Simulation summary

## Ba2MgAs2 (Cmc21), (100) surface, 9.1 Å film
PBEsol results
ionization potential: 3.29 eV

## triclinic MoO₃ (P1, #1), neutral V_{O} (site 12 of 12), supercell of 32 atoms
r2SCAN results
calculated widest gap near the Fermi level: 1.277 eV
calculated gap between filled and empty levels: 0.000 eV
observed: undoped MoO3 (Pnma): optical gap = 3.05 eV (direct edge, optical spectra)

## orthorhombic CaSn₃S₄ (Cmmm, #65), Br_{S} (next to 2 Ca and 4 Sn), 1-in-16 replacement
SOGGA11 results
remark: doubtful: it includes the strain energy of another functional's geometry
substitution energy: 2.03 eV

## monoclinic Mg₂Cd₅ZnS₈ (Cm, #8)
r2SCAN results
calculated widest gap near the Fermi level: 2.184 eV
calculated gap between filled and empty levels: 2.184 eV

## hexagonal ScPtNiGa (P6₃mc, #186)
MACE-MPA-0 (machine-learned potential) results
formation energy: -0.83 eV/atom

## tetragonal HfAuIn(110) surface (I4/mmm, #139), 4.8 Å slab
r2SCAN results
surface energy: 1.21 J/m2

## orthorhombic GeSi₆C (Pmm2, #25)
HSE06 results
density of states within about 0.4 eV of the Fermi level: 0.032 states/eV per atom

## TiPtSe₄, Ta_{Ti} in a sheet, 1-in-6 replacement
PBEsol results
substitution energy: 1.23 eV

## monoclinic CaNi₄Al₈ (C2/m, #12), neutral V_{Al} (14-fold site), supercell of 26 atoms
LDA results
density of states within about 0.4 eV of the Fermi level: 0.390 states/eV per atom

## tetragonal YZnNiGe₂(100) surface (I4̄m2, #119), 4.0 Å slab
HSE06 results
remark: doubtful
work function: 4.09 eV

## SrPt2CuSi2, (10-10) film, about 11 Å thick (on the ordered crystal's own axes), with Pd for the outermost Pt
PBEsol results
work function: 4.44 eV

## monoclinic SrCa₂Cu₉(100) surface (C2/m, #12), 8.4 Å slab
r2SCAN results
remark: doubtful: the k-mesh, or the interpolation on it, may be too coarse
density of states within about 0.2 eV of the Fermi level: 0.375 states/eV per atom